DFT results

Within DFT (r2SCAN), CdSn4Te5 in I4/mmm is found to have an average volume per atom of 31.4 A^3/atom.